{"compound": "bcc Fe", "system": "palladium at a substitutional site (Pd_Fe), 1 in 32", "method": "r2SCAN+rVV10", "substitution energy [eV]": -0.30}
{"compound": "Sr-Cu compound SrCu₃", "space_group": "#166", "system": "substitutional gold impurity at the copper site (Au_Cu) (site 1 of 2), 1 in 24", "method": "PET-OMAD-S (machine-learned potential)", "substitution energy [eV]": -0.73}
{"compound": "UReB₃ (uranium rhenium boride)", "space_group": "#194", "system": "substitutional yttrium impurity at the uranium site (Y_U), 1 in 6", "method": "LDA+SOC", "substitution energy [eV]": 0.29}
{"compound": "Nb₅Te₄ (niobium telluride)", "space_group": "#87", "system": "substitutional germanium impurity at the niobium site (Ge_Nb) (12-fold site), 1 in 15", "method": "SevenNet-l3i5 (machine-learned potential)", "substitution energy [eV]": -0.16}